First-principles data

gaseous Se(NH2)(NEtMe), name: amido(ethylmethylamido)selenium by ωB97X-D3(BJ) → shortest center-to-ligand Se-N distance 1.821 Å, longest centre–ligand distance r_max(Se–N) 1.843 Å, N–Se–N angle 101 degrees